1. N diffusion in Rh toward the stepped (211) surface, N areal density 1.4 nm⁻², from the energetically preferred site 2.15–4.3 Å below the surface to that in the top 2.15 Å: r2SCAN+rVV10 + harmonic transition-state theory on rescaled rev-vdW-DF2 geometries and vibrations (remark: the same calculation in rev-vdW-DF2 missed its lab check; the slab may have a lower magnetic state) log10 k (k in s⁻¹) at 200 °C 0.1, log10 k (k in s⁻¹) at 300 °C 2.3, log10 k (k in s⁻¹) at 400 °C 3.9